Calculated properties

At the DFT (r2SCAN) level, Tl₁₀ZnK₈ [P4/nnc, No. 126] shows a heat of formation of -0.20 eV/atom.

At the DFT (r2SCAN) level, NaPO₂F₂ [P-1, No. 2] shows a heat of formation of -2.66 eV/atom.